With DFT-PBEsol, we obtain for ordered Pb2SnSe0.5S0.5Te2 (Cm, monoclinic) (remark: doubtful: the cell and its end members may not have kept one structure) a mixing enthalpy with respect to Cm Pb2SnSeTe2 and Cm Pb2SnSTe2 of 0.096 meV atom⁻¹.